amorphous InGaZnO4 with a low mass density of 5.24 g cm⁻³, Zn atom (bonded to 4 O; 2.65 Å from the defect) at interstitial H (charge -1; as a hydroxyl; nearest metals Zn at 2.5 Å, In at 2.5 Å, In at 2.6 Å, Zn at 2.6 Å and In at 3.6 Å); r²SCAN (remark: not checked against measurements; a learned potential made the glass; metals trap two of the electrons, and in HSE06 such forms are almost never as stable as charge +1; includes a lasting rearrangement of the glass; without the cell's charged background, about 0.2 eV higher per unit of positive charge; with the core hole its sign may differ); initial-state Zn 1s binding-energy shift (relative to its element's mean in the defect-free film) 0.10 eV; initial-state Zn 1s binding-energy shift (relative to the same atom without the defect) 0.25 eV
amorphous In-Ga-Zn oxide (In:Ga:Zn = 1:3:6), Zn atom (bonded to 4 O; 3.63 Å from the defect) at interstitial H (charge -1; as H on metal; nearest metals Ga at 1.6 Å, In at 2.4 Å, Zn at 2.9 Å, Ga at 2.9 Å and Ga at 3.0 Å); r²SCAN (remark: not checked against measurements; a learned potential made the glass; usually not the lowest form at this charge; without the cell's charged background, about 0.2 eV higher per unit of positive charge; with the core hole its sign may differ); initial-state Zn 1s binding-energy shift (relative to its element's mean in the defect-free film) 0.34 eV; initial-state Zn 1s binding-energy shift (relative to the same atom without the defect) 0.01 eV
amorphous In-Ga-Zn-O (In:Ga:Zn = 1:1:2), Zn atom (bonded to 4 O; 3.40 Å from the defect) at interstitial H (charge +1; as a hydroxyl; nearest metals Zn at 2.5 Å, Zn at 2.6 Å, In at 2.8 Å, Zn at 2.8 Å and Zn at 2.9 Å); r²SCAN (remark: not checked against measurements; a learned potential made the glass; without the cell's charged background, about 0.2 eV higher per unit of positive charge; with the core hole its sign may differ); initial-state Zn 1s binding-energy shift (relative to its element's mean in the defect-free film) 0.02 eV; initial-state Zn 1s binding-energy shift (relative to the same atom without the defect) -0.11 eV
amorphous oxide of In and Zn in the atomic ratio 1:3, Zn atom (bonded to 4 O; 3.15 Å from the defect) at interstitial H (charge -1; as H on metal; nearest metals Zn at 1.7 Å, Zn at 1.7 Å, Zn at 2.6 Å, In at 3.0 Å and Zn at 3.1 Å); r²SCAN (remark: not checked against measurements; a learned potential made the glass; usually not the lowest form at this charge; includes a lasting rearrangement of the glass; without the cell's charged background, about 0.2 eV higher per unit of positive charge; with the core hole its sign may differ); initial-state Zn 1s binding-energy shift (relative to its element's mean in the defect-free film) -0.31 eV; initial-state Zn 1s binding-energy shift (relative to the same atom without the defect) 0.02 eV
amorphous In-Ga-Zn-O (In:Ga:Zn = 1:1:4), Zn atom (bonded to 4 O; 2.48 Å from the defect) at an O vacancy (charge 0; the missing O was bonded to 1 In, 1 Ga and 1 Zn; nearest metals Ga at 1.4 Å, In at 1.8 Å, Zn at 2.5 Å, In at 3.5 Å and In at 3.5 Å); r²SCAN (remark: not checked against measurements; a learned potential made the glass; with the core hole its sign may differ); initial-state Zn 1s binding-energy shift (relative to its element's mean in the defect-free film) 0.34 eV; initial-state Zn 1s binding-energy shift (relative to the same atom without the defect) 0.41 eV